First-principles data

When Ga2ScAl3B2N8 (Cm) is calculated with DFT (PBE), the density is 4.150 g/cm³, the mean distance to the nearest neighbour is 1.741 Å, the lattice constant a is 8.300 Å, the lattice constant b is 6.190 Å, the lattice constant c is 6.215 Å and the β of the conventional cell is 90.05 °.
We ran DFT (PBE) on In substituting for Pb in Pb2ZrTiO6 (Pmm2) (1 in 6) and found that its net spin moment of the cell is 1 μB.
When ScAlO3 (C2/m) is calculated with DFT (PBEsol) (remark: doubtful: it includes the strain energy of another functional's geometry), the energy of formation is -3.35 eV per atom.
When HfVS4 (P2/m) is calculated with r2SCAN meta-GGA, the net moment is 0.17 μB per atom.
We ran r2SCAN+D4 on Cl incorporated on the S sublattice (site 3 of 5) in ordered CdS₀.₆₂₅Se₀.₃₇₅ (P3m1, no. 156) (substitution level 1/15) and found that its calculated widest gap near the Fermi level is 1.026 eV and its calculated gap between filled and empty levels is 0.000 eV.
We ran DFT (PBEsol) on a neutral H vacancy in alpha-CsHF2 (I4/mcm) (32-atom cell) and found that its mean outward shift of the defect site's first shell of neighbours is -0.162 Å and its largest shift of a host atom is 0.162 Å.
When O incorporated on the N sublattice (next to 2 Nb and 4 Ta) in ordered Ta₀.₅Nb₀.₅N (Pmm2, no. 25) (25% O doping) is calculated with DFT (PBEsol), the lattice constant a is 2.896 Å, the lattice constant b is 2.923 Å, the lattice constant c is 5.064 Å, the mean distance from the doped site to its 6 nearest neighbours is 2.239 Å and the change in volume per atom is 0.721 %.
When a PbSSeSn(112̄0) slab (R3m, no. 160) (8.4 Å thick film) is calculated with DFT (PBE), the electron affinity is 3.52 eV.